ordered Al0.5In0.5Sb (P-4m2) was studied in B3PW91 (remark: doubtful: it includes the strain energy of another functional's geometry), where its energy of mixing from InSb and AlSb in the F-43m structure equals 7.306 meV/atom.